First-principles data

formula, symmetry, case, method, remark, frequency of the lowest Γ-point optical mode (negative values denote imaginary frequencies) [cm^-1]
body-centered cubic silver phosphate, -, -, r2SCAN, -, -35.93
WO3, Pm-3m, "-3% biaxial strain in the (110) plane, other dimensions held", PBE, doubtful, -258.2